DFT results

bare InP(110), reaction NH3 → NH2* + H* (dissociative adsorption), 1.47 nm² cell; r2SCAN+rVV10; d(H-P) of the new bond, product: 1.42 Å; d(N-In) of the new bond, product: 2.22 Å